First-principles data

1. wurtzite AlN (P63mc), Sr on Al's site, charge +1, spin 1, about Cs symmetry, nucleus: Sr with 5 N at 2.28 to 2.90 Å, part of the defect, 2.3 Å from the atom with the most spin: DD-PBE0 on HSE06 geometries (remark: the isotropic part lacks core polarization) a_iso(⁸⁷Sr) -25.7 MHz, ⁸⁷Sr anisotropic hyperfine coupling b (A∥ = a + 2b) -6.19 MHz
2. GaN (gallium nitride), substitutional Sr on the Ga site, charge +1, spin 1, about Cs symmetry, nucleus: Sr with 5 N at 2.30 to 3.00 Å, part of the defect, 2.34 Å from the atom with the most spin: hybrid DFT (HSE06) (remark: rough, as it's sensitive to the k-mesh; the isotropic part lacks core polarization) a_iso(⁸⁷Sr) -24.9 MHz, ⁸⁷Sr anisotropic hyperfine coupling b (A∥ = a + 2b) -5.35 MHz